Simulation summary

compound, symmetry, functional, result
C4H5CdN3O6, P21/c, r²SCAN+rVV10 shifted to the HSE06 gap, "refractive index along the a axis at 589 nm 1.57; n_b(589 nm) 1.70; n(589 nm, E ⊥ ab) 1.82"
xenotime-type scandium orthophosphate, -, r²SCAN shifted to the HSE06 gap, ordinary refractive index at 589 nm 1.79; RI at 589 nm (along c) 1.89
AgCmS2, P21/c, r²SCAN shifted to the HSE06 gap, index of refraction at 589 nm for light polarized 30° from the c-axis 3.03; n_b(589 nm) 3.12; n(589 nm) at 18° from the a axis 3.16
K2S2, P63/mmc, r²SCAN+rVV10 shifted to the HSE06 gap, ordinary refractive index at 589 nm 1.78; RI at 589 nm (along c) 2.11